Simulation summary

| crystal | case | functional | result |
|---|---|---|---|
| zinc and zirconium co-doped Al$_{0.75}$Sc$_{0.25}$N, rocksalt phase, at 4.17% and 4.17% of the cation sites, respectively | stress-free, one quasi-random Al32Sc12Zr2Zn2N48 cell | r²SCAN+rVV10 | average QTAIM atomic charge of Al 2.52 e; average QTAIM atomic charge of Sc 1.90 e; average QTAIM atomic charge of Zn 1.14 e; average QTAIM atomic charge of Zr 2.39 e; average QTAIM atomic charge of N -2.30 e |
| zinc blende AlN with Sb on 4.17% of the cation sites | stress-free, one quasi-random Al46Sb2N48 cell | r²SCAN+rVV10 | average QTAIM atomic charge of Al 2.49 e; average QTAIM atomic charge of Sb 1.41 e; average QTAIM atomic charge of N -2.45 e |
| layered h-AlN (constrained flat) doped with 8.33 cat.% Ti and with C on 8.33% of the anion sites | stress-free, one quasi-random Al44Ti4C4N44 cell | r²SCAN+rVV10 | average QTAIM atomic charge of Al 2.52 e; average QTAIM atomic charge of Ti 1.97 e; average QTAIM atomic charge of N -2.46 e; average QTAIM atomic charge of C -2.62 e |
| layered hexagonal (held flat) AlN with Mg on 12.5% of the cation sites and Zr on 12.5% of the cation sites, with the dopants confined to every second basal plane | stress-free, Al36Mg6Zr6N48 cell | r²SCAN+rVV10 | average QTAIM atomic charge of Al 2.51 e; average QTAIM atomic charge of Mg 1.71 e; average QTAIM atomic charge of Zr 2.33 e; average QTAIM atomic charge of N -2.39 e |
| magnesium and silicon co-doped Al$_{0.67}$Sc$_{0.33}$N, rocksalt phase, at 2.08% and 2.08% of the cation sites, respectively | stress-free, one quasi-random Al30Sc16SiMgN48 cell | r²SCAN+rVV10 | average QTAIM atomic charge of Al 2.52 e; average QTAIM atomic charge of Sc 1.89 e; average QTAIM atomic charge of Mg 1.71 e; average QTAIM atomic charge of Si 3.09 e; average QTAIM atomic charge of N -2.31 e |
| monoclinic (P21/c) ZrO2 with Al on 12.5% of the cation sites and compensating vacancies on 3.12% of the O sites | clamped to the polar phase's (001) plane at +2% biaxial strain, in its own lowest orientation, one quasi-random Zr28Al4O62 cell | r²SCAN+rVV10 | average QTAIM atomic charge of Al 2.60 e; average QTAIM atomic charge of Zr 2.67 e; average QTAIM atomic charge of O -1.37 e |
| AlN:B,Lu (4.17 and 4.17 cat%, respectively), layered hexagonal structure with the layers fixed flat | stress-free, one quasi-random Al44B2Lu2N48 cell | r²SCAN+rVV10 | average QTAIM atomic charge of Al 2.52 e; average QTAIM atomic charge of B 2.21 e; average QTAIM atomic charge of Lu 1.91 e; average QTAIM atomic charge of N -2.48 e |
| antipolar orthorhombic Pbca HfO$_{2}$ with an aluminum cation fraction of 12.5% and a compensating oxygen-vacancy concentration of 3.12% of O sites | clamped to the polar phase's (111) plane at -2% biaxial strain, in its own lowest orientation, one quasi-random Hf28Al4O62 cell | r²SCAN+rVV10 | average QTAIM atomic charge of Al 2.60 e; average QTAIM atomic charge of Hf 2.72 e; average QTAIM atomic charge of O -1.40 e |
| (Hf, C)-codoped rock-salt Al$_{0.67}$Sc$_{0.33}$N with 4.17% of the cations replaced by Hf and 4.17% of the anions by C | stress-free, one quasi-random Al30Sc16Hf2C2N46 cell | r²SCAN+rVV10 | average QTAIM atomic charge of Al 2.52 e; average QTAIM atomic charge of Sc 1.89 e; average QTAIM atomic charge of Hf 2.33 e; average QTAIM atomic charge of N -2.28 e; average QTAIM atomic charge of C -2.67 e |
| layered hexagonal (held flat) AlN with O on 6.25% of anion sites and compensating vacancies on 2.08% of cation sites | clamped to the wurtzite phase's (0001) plane at -1% biaxial strain, Al47N45O3 cell | r²SCAN+rVV10 | average QTAIM atomic charge of Al 2.53 e; average QTAIM atomic charge of N -2.53 e; average QTAIM atomic charge of O -1.75 e |